With r2SCAN, we obtain for Sᵢ migration in Al (space group Fm-3m, no. 225) (highest-energy transition state of 3D migration, S neighboring 6 Al, host Al off-site) an energy ħω of the lower of the two S modes transverse to the diffusion path (frozen lattice) of 24 meV and an energy ħω of the higher of the two S modes transverse to the diffusion path (frozen lattice) of 41 meV.